First-principles data

* Mn₃Cr₅Fe₃Si₅ [R3m, No. 160]: PBEsol+DMFT largest paramagnetic-state d-shell local moment at long times 1.840 μ_B, maximum instantaneous local moment of a d shell 2.518 μ_B, quasiparticle mass enhancement factor m*/mb 2.797
* FeSi-type RuSi: PBEsol+DMFT largest paramagnetic-state d-shell local moment at long times 0.034 μ_B, maximum instantaneous local moment of a d shell 1.423 μ_B
* Ni₉Zn₂Sb [P4/mmm, No. 123], substitutional P impurity at the Sb site, 1 in 4: PBEsol+DMFT largest paramagnetic-state d-shell local moment at long times 0.264 μ_B, maximum instantaneous local moment of a d shell 1.004 μ_B
* TiCuAl [Amm2, No. 38]: PBEsol+DMFT largest paramagnetic-state d-shell local moment at long times 0.653 μ_B, maximum instantaneous local moment of a d shell 1.748 μ_B
* double perovskite Sr₂CoTeO₆, substitutional Mn impurity at the Co site, 1 in 4: PBEsol+DMFT largest paramagnetic-state d-shell local moment at long times 4.761 μ_B, maximum instantaneous local moment of a d shell 4.785 μ_B
* Cu2InMnSe4 [I-42m], Zn substituting for In, 1 in 4: PBEsol+DMFT largest paramagnetic-state d-shell local moment at long times 4.191 μ_B, maximum instantaneous local moment of a d shell 4.274 μ_B
* Ti₂FeCoSb₂ [I-42d, No. 122], neutral Fe on the Co site, 24-atom cell: PBEsol+DMFT largest paramagnetic-state d-shell local moment at long times 1.080 μ_B, maximum instantaneous local moment of a d shell 1.901 μ_B
* RuPt₅ [Amm2, No. 38]: PBEsol+DMFT largest paramagnetic-state d-shell local moment at long times 0.538 μ_B, maximum instantaneous local moment of a d shell 1.696 μ_B, quasiparticle mass enhancement factor m*/mb 1.145